With DFT-HSE06, we obtain for CaLa2MnO6 [R-3] a magnetic moment per atom of 0.30 μB per atom.
With DFT-PBEsol, we obtain for SrPt3B [P4mm, tetragonal] a calculated band-gap energy of 0.00 eV.